1. aqueous [ZrF₂(H₂O)₆]²⁺ ion, singlet complex with a dodecahedral structure: B3LYP-D4/C-PCM with no outer waters O–H bond length for the most positively charged H 0.972 Å, ZPVE 404.5 kJ/mol, coordination number of Zr 8
2. single Ni_Si defect 0.4 Å beneath the Si-terminated NbSi₂(10-12) surface, structural relaxation displaces nickel from the site: rev-vdW-DF2 (remark: this method missed its lab check on pure metals) formation energy of substitutional Ni with respect to elemental solid Si and ferromagnetic bulk Ni 1.21 eV, segregation energy relative to the equivalent site 4.1 Å below the surface (negative if this site is favored) -0.07 eV
3. otherwise H-terminated Si(001)-(2×1) with rebonded SB steps, reaction Si3H8(g) → Si2H5* + SiH3* (dissociative adsorption) at two neighbouring rebonded atoms at a step's foot (bare Si and bare Si), surface cell area 4.73 nm²: r²SCAN+rVV10 length of the shorter of the two new Si–Si bonds in the product 2.34 Å, newly formed Si–Si bond length in the product (longer of two) 2.35 Å
4. lead zirconium titanium oxide (Pb₂ZrTiO₆) [R3m, #160], vanadium on the Zr site: HSE06 nearest-neighbour distance d_NN of V (neighbour: O), charge -2 2.09 Å, displacement of V from the lattice site in charge state -2 0.14 Å, nearest-neighbour distance d_NN of V (neighbour: O), charge -3 2.08 Å, displacement of V from the lattice site in charge state -3 0.14 Å